Cu10In4Ga5AlS20 [I-4] (carriers: electrons) was studied in HSE06, where its electron mass in HSE06, in the lightest direction equals 0.20 mₑ, its electron mass in HSE06, in the heaviest direction equals 0.21 mₑ, its assured density-of-states mass of the electrons in HSE06 equals 0.19 mₑ, its complexity factor of the electrons in HSE06 equals 0.9, its assured complexity factor of the electrons in HSE06 equals 0.9 and its least vertical distance from the electrons' band to the next, near its edge, in HSE06 equals 1.25 eV.
Within HSE06, Mg2SnGeP4 [I-4] (carriers: electrons) is found to have an electron mass in HSE06, in the lightest direction of 0.41 mₑ, an electron mass in HSE06, in the heaviest direction of 0.49 mₑ, an assured density-of-states mass of the electrons in HSE06 of 0.42 mₑ, a complexity factor of the electrons in HSE06 of 1.7, an assured complexity factor of the electrons in HSE06 of 1.1 and a least vertical distance from the electrons' band to the next, near its edge, in HSE06 of 0.10 eV.
Ac2NiMnO6 [Fm-3m] (carriers: electrons) was studied in HSE06 (remark: without spin-orbit coupling), where its electron mass in HSE06, in the lightest direction equals 0.69 mₑ, its electron mass in HSE06, in the heaviest direction equals 0.69 mₑ, its density-of-states mass of the electrons in HSE06 equals 0.92 mₑ, its assured density-of-states mass of the electrons in HSE06 equals 0.92 mₑ, its complexity factor of the electrons in HSE06 equals 1.6 and its assured complexity factor of the electrons in HSE06 equals 1.6.
Within HSE06, Ge6AsTe6Br3 [R3m] (carriers: electrons) is found to have an electron mass in HSE06, in the lightest direction of 0.56 mₑ, an electron mass in HSE06, in the heaviest direction of 0.56 mₑ, an assured density-of-states mass of the electrons in HSE06 of 0.72 mₑ, a complexity factor of the electrons in HSE06 of 1.5, an assured complexity factor of the electrons in HSE06 of 1.5 and a least vertical distance from the electrons' band to the next, near its edge, in HSE06 of 0.02 eV.